Calculated properties

When an O atom (bonded to 1 In, 1 Ga and 1 Zn; 3.08 Å from the defect) at an O vacancy holding one H (charge +1; as H on metal; the missing O was bonded to 2 Ga and 1 Zn; nearest metals Ga at 1.8 Å, Ga at 1.9 Å, Zn at 2.6 Å, Zn at 3.0 Å and Zn at 3.2 Å) in a-InGaZnO4 (low density, 5.24 g/cc) is calculated with DFT-r2SCAN (remark: not checked against measurements; a learned potential made the glass; without the cell's charged background, about 0.2 eV higher per unit of positive charge; with the core hole its sign may differ), the initial-state O 1s binding-energy shift (relative to its element's mean in the defect-free film) is -0.68 eV and the initial-state O 1s binding-energy shift (relative to the same atom without the defect) is 0.06 eV.